DFT results

| crystal | symmetry | method | average volume per atom [Å³ per atom] |
|---|---|---|---|
| HoThAsSe | R3m | r²SCAN | 25.3 |
| Li3Sc3Ni2Sn3 | P3m1 | r²SCAN | 17.0 |
| rhombohedral Ti2B2C | #166 | r²SCAN | 9.2 |
| orthorhombic barium ytterbium hafnium oxide BaYbHf2O6 | #26 | HSE06 | 13.8 |
| Cs2GeI4Br2 | Imm2 | r2SCAN+rVV10 | 39.1 |
| D019 YAl3 | P63/mmc | PBE | 19.8 |
| monoclinic cesium thorium oxide Cs2Th2O5 | #12 | r2SCAN+rVV10 | 21.7 |
| orthorhombic Ce4B2Cl5 | #71 | r²SCAN | 25.6 |